Calculated properties

reaction TiF* + H* → Ti* + HF* on Si-terminated C49-TiSi2(021) (axes a < c < b)
functional: rev-vdW-DF2
remark: this method missed its lab check; only an estimate, as no saddle converged
energy barrier measured from the isolated adsorbed reactants: 2.85 eV

surface reaction Ir(CH<sub>2</sub>CHCH<sub>2</sub>)<sub>2</sub>* + H* ⟶ Ir(CH<sub>2</sub>CHCH<sub>2</sub>)* + CH<sub>3</sub>CHCH<sub>2</sub>* on the Ir(211) slab
functional: r2SCAN+rVV10//rev-vdW-DF2
remark: the same calculation in rev-vdW-DF2 missed its lab check
energy barrier measured from the isolated adsorbed reactants: 1.17 eV